DFT results

orthorhombic KZnH3 in P212121, neutral Zn vacancy / r2SCAN / change of the net moment by a vacancy 0.00 μB